We ran DFT-PBEsol on Li3AgH4Se4 (P2) and found that its formation energy is -0.48 eV per atom. We ran DFT-PBEsol on TaNbRu2Co2Pt2 (#47) (SL with (m, n) = (2, 2)) and found that its average volume per atom is 13.7 Å³ per atom. We ran BLYP+U on trigonal ordered Mg<sub>0.5</sub>Zn<sub>0.5</sub>S (P3m1, No. 156) (superlattice with 1/1 periodicity) and found that its m<sub>h</sub>* (harmonic average over directions) is 0.515 mₑ, its VRH shear modulus G is 25.41 GPa, its polycrystalline Young's modulus (Hill) is 66.09 GPa, its ν (Hill average) is 0.300, its isotropic aggregate V<sub>P</sub> is 5.618 km s⁻¹ and its transverse acoustic velocity v<sub>T</sub> in polycrystalline form is 3.001 km s⁻¹. We ran vdW-DF3-opt1 on tetragonal LaRu<sub>2</sub>AsSi (I4mm, No. 107) (remark: doubtful: it includes the strain energy of another functional's geometry) and found that its formation energy is -0.85 eV per atom. When Cd2HfAlPd4 (P4/nmm) (2 + 2 superlattice) is calculated with hybrid DFT (HSE06), the formation energy is -0.74 eV per atom. When NiPtCoSi3 (R3m) is calculated with PET-OMat-S (machine-learned potential), the formation energy is -0.36 eV per atom. We ran DFT (r2SCAN) on monoclinic ScTiAu<sub>2</sub> (P2/m, No. 10) (superlattice with 2/2 periodicity) and found that its density of states N(E) averaged over approximately E<sub>F</sub> ± 0.4 eV is 0.700 states/eV per atom, its DOS spin polarization near E<sub>F</sub> is 15.16 %, its VRH shear modulus G is 27.89 GPa, its polycrystalline Young's modulus (Hill) is 77.94 GPa, its max. atomic spin moment m<sub>s</sub> is 0.922 μB and its ν (Hill average) is 0.397. When monoclinic ordered Sc<sub>0.25</sub>Ga<sub>0.25</sub>In<sub>0.25</sub>Al<sub>0.25</sub>N (Pm, No. 6) (superlattice with 1/1 periodicity) is calculated with GAM, the reflectivity R(λ = 589 nm) is 21.40 %, the 589 nm refractive index is 2.714, the optical constant k at λ = 589 nm is 0.127, the 193 nm refractive index is 1.980 and the optical constant k at λ = 193 nm is 1.726. We ran r2SCAN+D3(BJ) on rhombohedral NbSeS (R3m, No. 160) (superlattice with 2/2 periodicity) and found that its density of states N(E) averaged over approximately E<sub>F</sub> ± 0.4 eV is 0.702 states/eV per atom, its VRH shear modulus G is 28.36 GPa, its polycrystalline Young's modulus (Hill) is 71.53 GPa, its elastic stiffness coefficient c<sub>11</sub> is 170.3 GPa, its elastic stiffness coefficient c<sub>12</sub> is 59.96 GPa and its elastic stiffness coefficient c<sub>13</sub> is 8.93 GPa. We ran MS2 on HfZrB4 (P6/mmm) (1 + 1 superlattice) and found that its density of states N(E) averaged over approximately E<sub>F</sub> ± 0.4 eV is 0.100 states/eV per atom. When body-centered cubic Au is calculated with r2SCAN-L, the density of states N(E) averaged over approximately E<sub>F</sub> ± 0.4 eV is 0.282 states/eV per atom. When monoclinic ordered Hf<sub>0.5</sub>Zr<sub>0.5</sub>I<sub>2</sub>Cl (C2, No. 5) (superlattice with 1/1 periodicity) is calculated with rev-vdW-DF2 (remark: doubtful), the density of states N(E) averaged over approximately E<sub>F</sub> ± 0.4 eV is 0.542 states/eV per atom. When orthorhombic InGaBiAs (Pmm2, No. 25) (superlattice with 1/1 periodicity) is calculated with DFT-PBEsol, the formation energy is -0.04 eV per atom. We ran TM on orthorhombic Ta<sub>4</sub>ReWMn<sub>2</sub> (Pmm2, No. 25) and found that its density of states N(E) averaged over approximately E<sub>F</sub> ± 0.4 eV is 0.476 states/eV per atom. When monoclinic ordered ZrTe<sub>0.25</sub>S<sub>0.25</sub>Se<sub>1.5</sub> (Pm, No. 6) is calculated with r2SCAN+D3(BJ), the lattice parameter a is 6.573 Å, the unit-cell edge length b is 3.798 Å, the c is 12.67 Å, the mass per unit volume is 5.242 g/cm3, the mean NN distance is 2.669 Å and the β angle of the conventional unit cell is 90.05 degrees. When tetragonal TaNbGa (I4mm, No. 107) is calculated with DFT (r2SCAN), the calculated E<sub>g</sub> is 0.00 eV.